DFT results

rhombohedral AlGeS₃ (R-3)
functional: r²SCAN+rVV10
density: 3.28 g/cm³
energy above competing phases: 44 meV/atom
cohesive energy: 4.17 eV/atom

orthorhombic K₂TiS₃ (Cmcm)
functional: r²SCAN+rVV10
density: 2.37 g/cm³
energy above competing phases: -36 meV/atom
cohesive energy: 4.27 eV/atom

orthorhombic ordered MgTe₀.₅Se₀.₅ (Pmmn)
functional: r²SCAN+rVV10
density: 4.59 g/cm³
energy above competing phases: 46 meV/atom
cohesive energy: 3.41 eV/atom

orthorhombic Ca₂GeO₄ (Pbam)
functional: DFT-HSE06
magnetic moment: 0.00 μB/atom

KHf20HTe8 (Pm)
functional: r²SCAN+rVV10
magnetic moment: 0.00 μB/atom

monoclinic La₁₅TcO₁₆Se₄S₈ (Pm)
functional: DFT-r2SCAN
formation energy: -2.97 eV/atom

zinc-blende ZnS (F-43m)
functional: DFT-HSE06
calculated least direct gap: 3.37 eV
experiment: band gap = 3.7 eV (zinc blende)

orthorhombic Zr₄Ge₅As (Cmcm)
functional: DFT-r2SCAN
volume: 18.7 Å³/atom